Calculated properties

AM05 gives RuRh2Al3 (space group P4/mmm) a mean atomic volume of 13 Å3/atom.
r²SCAN+D3(BJ)-ATM predicts that SrSnSb2O8 (space group C2/m) has a mean atomic volume of 15 Å3/atom.